Calculated properties

Pt2Ta(001) surface [Cmcm, #63] (11.8 Å thick layer) was studied in r²SCAN, where its work function φ equals 4.96 eV.

Al2Cu4Sr3(110) surface [C2/m, #12] (16.0 Å thick layer) was studied in HSE, where its density of states within about 0.2 eV of the Fermi energy equals 0.512 states/eV per atom.

BiP3Sb2Sc6 [C2/m, #12] was studied in r²SCAN, where its density of states within about 0.4 eV of the Fermi energy equals 0.240 states/eV per atom.

Within DFT-LDA, BaGa4O7 [C2/c, #15] (remark: doubtful: it includes the strain energy of another functional's geometry) is found to have a heat of formation of -2.41 eV/atom.

Within v2-sregTM, neutral W_{In} (13-fold site) in In3Ti4W [P4/mmm, #123] (32-atom simulation cell) is found to have a density of states within about 0.4 eV of the Fermi energy of 0.760 states/eV per atom.

ordered Hf0.25Zr0.75N [P-6m2, #187] was studied in GGA-PBEsol, where its density of states within about 0.4 eV of the Fermi energy equals 0.262 states/eV per atom.

Ba3La4O9 [R3, #146] was studied in SCAN (remark: doubtful: it includes the strain energy of another functional's geometry), where its heat of formation equals -3.40 eV/atom.

In_{Tl} in AgCs2F6Tl [Fm-3m, #225] (substituted fraction x = 1/4) was studied in r²SCAN, where its lattice constant a equals 9.132 Å, its average of the 6 shortest interatomic distances from the doping site equals 2.094 Å and its relative change in volume per atom equals -0.740 %.

Sr_{Y} in CaO4Y2 [Cmcm, #63] (substituted fraction x = 1/8) was studied in r²SCAN, where its energy of substitution equals 4.78 eV.

Ir4Ru(110) surface [I4/m, #87] (4.3 Å thick layer) was studied in HSE, where its work function φ equals 5.00 eV.

Ba_{La} (next to 4 Ga and 10 La) in FeGa2La8 [P-1, #2] (substituted fraction x = 1/24) was studied in r²SCAN, where its density of states within about 0.4 eV of the Fermi energy equals 0.904 states/eV per atom.

Ge_{Al} (11-fold site) in Al4CrPt2 [C2/m, #12] (substituted fraction x = 1/24) was studied in MS-B86bl, where its density of states within about 0.4 eV of the Fermi energy equals 0.189 states/eV per atom, its spin polarization near the Fermi level equals -0.07 %, its net magnetic moment of the simulation cell (spin only) equals 0.105 Bohr magnetons and its largest atomic spin magnetic moment equals 3.058 Bohr magnetons.

Ag2Br4Pb [C2/m, #12] was studied in MACE-MPA-0 (machine-learned potential), where its heat of formation equals -0.74 eV/atom.

IrIn2O6 [Pnnm] was studied in GGA-PBEsol, where its V/N equals 13.2 A^3/atom.

Within r²SCAN, neutral W_{Hf} in C2HfW2 [R-3m, #166] (35-atom simulation cell) is found to have a density of states within about 0.4 eV of the Fermi energy of 0.417 states/eV per atom.

I6K2RbTl3 [C2/m, #12] was studied in TPSS, where its V/N equals 47.3 A^3/atom.